DFT results

Crystal; Symmetry; System; Method; Remark; Result
AgIn3(11-20) slab; P-6m2; 4.8 Å thick layer; HSE06; -; DOS within ~0.2 eV of E_F 0.395 states/eV per atom
Pb2SnSSe2; Imm2; -; PET-OMAD-S (machine-learned potential); -; formation energy -0.5 eV atom⁻¹
As2OS2; P1; 2D form, thickness 1 layer; HSE06+D3; -; computed lowest direct band-gap energy E_dir 2.864 eV
Cs2ZnSbH; P2_1/m; -; PET-OMat-S (machine-learned potential); -; average volume per atom 37 Å^3/atom
Zr2Mo2C3(11-20) slab; R3m; 6.3 Å thick layer; PBEsol; -; DOS within ~0.2 eV of E_F 0.701 states/eV per atom
Nb4BSi(101) slab; P4/mcc; 7.6 Å thick layer; MGGAC; -; DOS within ~0.2 eV of E_F 0.699 states/eV per atom
La10Sn4O3; I4/mmm; neutral La-site vacancy (site 3 of 4), pure-element reservoirs, 34-atom supercell; PET-OMat-S (machine-learned potential); -; formation energy E_f 2.1 eV
MgY2HfO6; P2_1/c; F atom occupying an O lattice site (site 3 of 3), 1 in every 24 substituted; HSE06; -; substitutional energy 2.0 eV
LiScPb2O6; R3; -; HSE06; -; "computed maximum bandgap in the neighbourhood of the Fermi energy 2.267 eV; computed E_gap (HOMO-LUMO) 2.267 eV"
V5Mo3(110) slab; P4/mmm; 10.7 Å thick layer; r²SCAN; -; work function Φ 4.7 eV
Ca2PbI6; R-3m; neutral I-site vacancy (site 3 of 3), 36-site supercell; HSE06+D3(BJ); -; "computed maximum bandgap in the neighbourhood of the Fermi energy 1.774 eV; computed E_gap (HOMO-LUMO) 0.665 eV; total spin moment per cell 1 μB; largest local magnetic moment (spin contribution) 0.104 μB"
BaSr3Sn2O8; Cm; -; r²SCAN; -; mixing energy relative to Sr2SnO4 and Ba2SnO4 in the Cmce structure 10.88 meV per atom
IrNi5; C2/m; (100) surface, 15.0 Å film; PBEsol+DMFT; -; "highest long-lived on-site d-electron moment in the paramagnetic (PM) phase 0.389 μB; maximum instantaneous local moment of a d shell 1.064 μB; quasi-particle mass in units of the bare band mass 1.821"
Y2RhSi2; C2/m; neutral Si vacancy (next to 3 Rh, 1 Si and 5 Y), 30-atom cell; r²SCAN; -; "average outward displacement of the defect's nearest neighbors 0.034 Å; maximum atomic displacement in the host lattice 0.365 Å"
Be2Zn3Se5(11-20) slab; R3m; 5.8 Å thick layer; HSE06; -; E_vac − E_CBM 3.6 eV
Bi12SnO20; I23; S atom occupying an O lattice site (3-fold site), 1 in every 20 substituted; PBEsol; -; substitutional energy 1.8 eV
Cd6S2Se3Te; P3m1; -; HISS; -; "computed maximum bandgap in the neighbourhood of the Fermi energy 1.001 eV; computed E_gap (HOMO-LUMO) 1.001 eV"
La5Ag2In; I4/mcm; neutral In vacancy, 32-atom cell; r2SCAN+SOC; -; DOS within ~0.4 eV of E_F 1.222 states/eV per atom
orthorhombic perovskite KNbO3; -; Se atom occupying a Nb lattice site, 1 in every 6 substituted; LDA; doubtful: it includes the strain energy of another functional's geometry; substitutional energy 10.4 eV
In2GaTe3(100) slab; I4/mmm; 8.6 Å thick layer; SCAN+rVV10; -; work function Φ 4.8 eV
CaMg14Hf; P4/mmm; neutral Mg-site vacancy (site 5 of 5), pure-element reservoirs, 32-atom supercell; r²SCAN; -; formation energy E_f 1.1 eV
Y3PdZn3Ge2; P31m; neutral Zn antisite on the Ge site, 54-site supercell; r2SCAN+rVV10; -; DOS within ~0.4 eV of E_F 0.396 states/eV per atom
ZnNbF6; Immm; -; PET-MAD-S 1.6 (machine-learned potential); -; average volume per atom 16 Å^3/atom
Cs2SrZn2Se4; C2/m; (010) surface, 4.2 Å film; WC; -; E_vac − E_CBM 2.5 eV
LaNbO4; I4_1/a; Al atom occupying a Nb lattice site, 1 in every 8 substituted; r2SCAN+D3(BJ)-ATM; -; substitutional energy 5.5 eV
LaBSiO5; P3_1; neutral interstitial O, 24-site supercell; HISS; -; "computed maximum bandgap in the neighbourhood of the Fermi energy 7.269 eV; computed E_gap (HOMO-LUMO) 7.269 eV"
Mo3Ru5(11-20) slab; P-6m2; 6.8 Å thick layer; r2SCAN+D3(BJ); -; surface energy per unit area 3.5 J m-2
Co2PdNi; I-4m2; -; EAM (force field); -; "single-crystal elastic constant C44 86.12 GPa; Poisson's ratio ν_H in the Hill approximation 0.350; isotropic aggregate V_P 4.996 km/s; polycrystalline transverse sound velocity 2.401 km/s; Debye temperature Θ_D from the average sound velocity 349.2 K"
LiAlSe2; I-42d; neutral Al-site vacancy, 32-site supercell; PBEsol+D3(BJ); -; "total spin moment per cell 1 μB; largest local magnetic moment (spin contribution) 0.603 μB"
Sc4Ge3; I-43d; Sn atom occupying a Ge lattice site, x_Sn = 8.33%; PBEsol; -; DOS within ~0.4 eV of E_F 0.530 states/eV per atom
Ba4GaO; Pmn21; (100) surface, 10.6 Å film; optB88-vdW; -; work function Φ 0.6 eV
orthorhombic SiAs2; -; 2D form, thickness 1 layer; PBEsol+D3; -; E_vac − E_CBM 3.9 eV